DFT results

Ni-Cu-Al compound NiCu₂Al₄ (R3m, No. 160), (112̄0)-oriented surface, slab thickness = 6.9 Å by r2SCAN+rVV10 (remark: doubtful: it includes the strain energy of another functional's geometry) -> surface energy 1.5 J/m2
anatase TiO2 (I41/amd) by MACE-MPA-0 (machine-learned potential) -> polycrystalline shear modulus in the Voigt-Reuss-Hill approximation 55.70 GPa, aggregate Young's modulus Y (VRH) 151.2 GPa, elastic stiffness constant C11 287.4 GPa, elastic stiffness constant C12 160.2 GPa, elastic stiffness constant C13 137.1 GPa, elastic stiffness constant C33 190.7 GPa [experiment: TiO2 (rutile, P42/mnm): shear modulus = 112.4 GPa (298 K, isotropic average), Young's modulus = 293 GPa]